First-principles data

Compound  Symmetry  Theory  Result
CdSnBi$_{2}$  I$\bar{4}$2d  r2SCAN+rVV10  imaginary dielectric function ε$_{2}$ (interband only) at 3 eV 14; imaginary dielectric function ε$_{2}$ (interband only) at 5 eV 6.6
Sr$_{3}$Pd$_{7}$Cu$_{2}$  R$\bar{3}$m  DFT-r2SCAN  imaginary dielectric function ε$_{2}$ (interband only) at 3 eV 10; imaginary dielectric function ε$_{2}$ (interband only) at 5 eV 5.6
La$_{2}$PdAgZn$_{4}$  Amm2  DFT-r2SCAN  imaginary dielectric function ε$_{2}$ (interband only) at 3 eV 11; imaginary dielectric function ε$_{2}$ (interband only) at 5 eV 5.9
RhIrIn$_{2}$  Fm$\bar{3}$m  DFT-r2SCAN  imaginary dielectric function ε$_{2}$ (interband only) at 3 eV 13; imaginary dielectric function ε$_{2}$ (interband only) at 5 eV 6.8
ordered Hf$_{0.5}$Zr$_{0.5}$Ga  Amm2  DFT-r2SCAN  imaginary dielectric function ε$_{2}$ (interband only) at 3 eV 13; imaginary dielectric function ε$_{2}$ (interband only) at 5 eV 10
Ba2ScHfSe6  Fm-3m  r2SCAN+rVV10  imaginary dielectric function ε$_{2}$ (interband only) at 3 eV 8.5; imaginary dielectric function ε$_{2}$ (interband only) at 5 eV 6.2
Mg6CuAg5  Cmmm  DFT-r2SCAN  imaginary dielectric function ε$_{2}$ (interband only) at 0.5 eV 22; imaginary dielectric function ε$_{2}$ (interband only) at 0.75 eV 22; imaginary dielectric function ε$_{2}$ (interband only) at 1 eV 9.5; imaginary dielectric function ε$_{2}$ (interband only) at 1.25 eV 8.3; imaginary dielectric function ε$_{2}$ (interband only) at 1.5 eV 10; imaginary dielectric function ε$_{2}$ (interband only) at 2 eV 20
Zr$_{2}$Rh$_{3}$Ir$_{3}$  Pmmm  DFT-r2SCAN  imaginary dielectric function ε$_{2}$ (interband only) at 0.5 eV 30; imaginary dielectric function ε$_{2}$ (interband only) at 0.75 eV 37; imaginary dielectric function ε$_{2}$ (interband only) at 1 eV 51; imaginary dielectric function ε$_{2}$ (interband only) at 1.25 eV 46; imaginary dielectric function ε$_{2}$ (interband only) at 1.5 eV 32; imaginary dielectric function ε$_{2}$ (interband only) at 2 eV 22
Ba6PSe2Br3  C2/m  r2SCAN+rVV10  imaginary dielectric function ε$_{2}$ (interband only) at 0.5 eV 0.33; imaginary dielectric function ε$_{2}$ (interband only) at 0.75 eV 0.31; imaginary dielectric function ε$_{2}$ (interband only) at 1 eV 0.43; imaginary dielectric function ε$_{2}$ (interband only) at 1.25 eV 0.32; imaginary dielectric function ε$_{2}$ (interband only) at 1.5 eV 0.24; imaginary dielectric function ε$_{2}$ (interband only) at 2 eV 0.18
SrRh$_{6}$Si$_{4}$  P$\bar{6}$m2  DFT-r2SCAN  imaginary dielectric function ε$_{2}$ (interband only) at 0.5 eV 30; imaginary dielectric function ε$_{2}$ (interband only) at 0.75 eV 33; imaginary dielectric function ε$_{2}$ (interband only) at 1 eV 35; imaginary dielectric function ε$_{2}$ (interband only) at 1.25 eV 27; imaginary dielectric function ε$_{2}$ (interband only) at 1.5 eV 25; imaginary dielectric function ε$_{2}$ (interband only) at 2 eV 23
CaLaInAl  F-43m  DFT-r2SCAN  imaginary dielectric function ε$_{2}$ (interband only) at 3 eV 6.6; imaginary dielectric function ε$_{2}$ (interband only) at 5 eV 4.4
Sc$_{2}$MoFe$_{3}$  P6$_{3}$/mmc  DFT-r2SCAN  imaginary dielectric function ε$_{2}$ (interband only) at 0.5 eV 85; imaginary dielectric function ε$_{2}$ (interband only) at 0.75 eV 54; imaginary dielectric function ε$_{2}$ (interband only) at 1 eV 41; imaginary dielectric function ε$_{2}$ (interband only) at 1.25 eV 39; imaginary dielectric function ε$_{2}$ (interband only) at 1.5 eV 31; imaginary dielectric function ε$_{2}$ (interband only) at 2 eV 20
CaSc$_{4}$Pt$_{5}$  P4/mmm  DFT-r2SCAN  imaginary dielectric function ε$_{2}$ (interband only) at 0.5 eV 51; imaginary dielectric function ε$_{2}$ (interband only) at 0.75 eV 43; imaginary dielectric function ε$_{2}$ (interband only) at 1 eV 24; imaginary dielectric function ε$_{2}$ (interband only) at 1.25 eV 19; imaginary dielectric function ε$_{2}$ (interband only) at 1.5 eV 11; imaginary dielectric function ε$_{2}$ (interband only) at 2 eV 8.1
La$_{2}$CuAg$_{3}$Sn$_{4}$  P$\bar{4}$m2  DFT-r2SCAN  imaginary dielectric function ε$_{2}$ (interband only) at 0.5 eV 48; imaginary dielectric function ε$_{2}$ (interband only) at 0.75 eV 27; imaginary dielectric function ε$_{2}$ (interband only) at 1 eV 20; imaginary dielectric function ε$_{2}$ (interband only) at 1.25 eV 19; imaginary dielectric function ε$_{2}$ (interband only) at 1.5 eV 21; imaginary dielectric function ε$_{2}$ (interband only) at 2 eV 19
HfZr$_{2}$  P$\bar{6}$2m  DFT-r2SCAN  imaginary dielectric function ε$_{2}$ (interband only) at 0.5 eV 30; imaginary dielectric function ε$_{2}$ (interband only) at 0.75 eV 51; imaginary dielectric function ε$_{2}$ (interband only) at 1 eV 43; imaginary dielectric function ε$_{2}$ (interband only) at 1.25 eV 33; imaginary dielectric function ε$_{2}$ (interband only) at 1.5 eV 35; imaginary dielectric function ε$_{2}$ (interband only) at 2 eV 28
Ag$_{2}$Au$_{3}$In$_{2}$  C2/m  DFT-r2SCAN  imaginary dielectric function ε$_{2}$ (interband only) at 3 eV 4.9; imaginary dielectric function ε$_{2}$ (interband only) at 5 eV 4.0
NiCu  P$\bar{3}$m1  DFT-r2SCAN  imaginary dielectric function ε$_{2}$ (interband only) at 3 eV 9.4; imaginary dielectric function ε$_{2}$ (interband only) at 5 eV 4.5
filled skutterudite Co$_{4}$SnSb$_{12}$  -  DFT-r2SCAN  imaginary dielectric function ε$_{2}$ (interband only) at 0.5 eV 23; imaginary dielectric function ε$_{2}$ (interband only) at 0.75 eV 25; imaginary dielectric function ε$_{2}$ (interband only) at 1 eV 21; imaginary dielectric function ε$_{2}$ (interband only) at 1.25 eV 25; imaginary dielectric function ε$_{2}$ (interband only) at 1.5 eV 25; imaginary dielectric function ε$_{2}$ (interband only) at 2 eV 36
Nd$_{3}$Ni$_{6}$Si$_{2}$  Im$\bar{3}$m  DFT-r2SCAN  imaginary dielectric function ε$_{2}$ (interband only) at 3 eV 13; imaginary dielectric function ε$_{2}$ (interband only) at 5 eV 6.6
BaMgZn$_{4}$Al$_{2}$  R$\bar{3}$m  DFT-r2SCAN  imaginary dielectric function ε$_{2}$ (interband only) at 3 eV 16; imaginary dielectric function ε$_{2}$ (interband only) at 5 eV 2.5
AgTe$_{2}$Se  I4/mmm  r2SCAN+rVV10  imaginary dielectric function ε$_{2}$ (interband only) at 0.5 eV 131; imaginary dielectric function ε$_{2}$ (interband only) at 0.75 eV 73; imaginary dielectric function ε$_{2}$ (interband only) at 1 eV 35; imaginary dielectric function ε$_{2}$ (interband only) at 1.25 eV 17; imaginary dielectric function ε$_{2}$ (interband only) at 1.5 eV 9.1; imaginary dielectric function ε$_{2}$ (interband only) at 2 eV 4.4
Ti$_{4}$WC$_{5}$  R$\bar{3}$m  DFT-r2SCAN  imaginary dielectric function ε$_{2}$ (interband only) at 0.5 eV 42; imaginary dielectric function ε$_{2}$ (interband only) at 0.75 eV 74; imaginary dielectric function ε$_{2}$ (interband only) at 1 eV 32; imaginary dielectric function ε$_{2}$ (interband only) at 1.25 eV 21; imaginary dielectric function ε$_{2}$ (interband only) at 1.5 eV 15; imaginary dielectric function ε$_{2}$ (interband only) at 2 eV 12
Ca$_{4}$AgIn$_{12}$  Im$\bar{3}$m  DFT-r2SCAN  imaginary dielectric function ε$_{2}$ (interband only) at 0.5 eV 102; imaginary dielectric function ε$_{2}$ (interband only) at 0.75 eV 107; imaginary dielectric function ε$_{2}$ (interband only) at 1 eV 67; imaginary dielectric function ε$_{2}$ (interband only) at 1.25 eV 48; imaginary dielectric function ε$_{2}$ (interband only) at 1.5 eV 32; imaginary dielectric function ε$_{2}$ (interband only) at 2 eV 16
Ca$_{2}$Ir$_{2}$Sn  C2/c  DFT-r2SCAN  imaginary dielectric function ε$_{2}$ (interband only) at 3 eV 15; imaginary dielectric function ε$_{2}$ (interband only) at 5 eV 5.9
SrPd$_{5}$Si$_{3}$  Cmcm  DFT-r2SCAN  imaginary dielectric function ε$_{2}$ (interband only) at 3 eV 8.8; imaginary dielectric function ε$_{2}$ (interband only) at 5 eV 5.0
CaIrPtAl$_{2}$  P4/nmm  DFT-r2SCAN  imaginary dielectric function ε$_{2}$ (interband only) at 0.5 eV 50; imaginary dielectric function ε$_{2}$ (interband only) at 0.75 eV 42; imaginary dielectric function ε$_{2}$ (interband only) at 1 eV 29; imaginary dielectric function ε$_{2}$ (interband only) at 1.25 eV 22; imaginary dielectric function ε$_{2}$ (interband only) at 1.5 eV 20; imaginary dielectric function ε$_{2}$ (interband only) at 2 eV 21
Eu2UF8  No. 139  r2SCAN+U  imaginary dielectric function ε$_{2}$ (interband only) at 0.5 eV 0.48; imaginary dielectric function ε$_{2}$ (interband only) at 0.75 eV 0.03; imaginary dielectric function ε$_{2}$ (interband only) at 1 eV 0.00; imaginary dielectric function ε$_{2}$ (interband only) at 1.25 eV 0.00; imaginary dielectric function ε$_{2}$ (interband only) at 1.5 eV 0.00; imaginary dielectric function ε$_{2}$ (interband only) at 2 eV 0.04
B2 GdRh  -  DFT-r2SCAN  imaginary dielectric function ε$_{2}$ (interband only) at 3 eV 12; imaginary dielectric function ε$_{2}$ (interband only) at 5 eV 11
AgCuO2  C2/m  DFT-r2SCAN  imaginary dielectric function ε$_{2}$ (interband only) at 3 eV 7.1; imaginary dielectric function ε$_{2}$ (interband only) at 5 eV 4.4
Sb$_{3}$Te$_{2}$S$_{8}$  C2/m  r2SCAN+rVV10  imaginary dielectric function ε$_{2}$ (interband only) at 0.5 eV 11; imaginary dielectric function ε$_{2}$ (interband only) at 0.75 eV 5.7; imaginary dielectric function ε$_{2}$ (interband only) at 1 eV 3.9; imaginary dielectric function ε$_{2}$ (interband only) at 1.25 eV 6.6; imaginary dielectric function ε$_{2}$ (interband only) at 1.5 eV 13; imaginary dielectric function ε$_{2}$ (interband only) at 2 eV 11
NiPt$_{3}$  Pmm2  DFT-r2SCAN  imaginary dielectric function ε$_{2}$ (interband only) at 3 eV 12; imaginary dielectric function ε$_{2}$ (interband only) at 5 eV 5.4
CaEuCu$_{2}$Sb$_{2}$  P$\bar{3}$m1  DFT-r2SCAN  imaginary dielectric function ε$_{2}$ (interband only) at 3 eV 10; imaginary dielectric function ε$_{2}$ (interband only) at 5 eV 7.2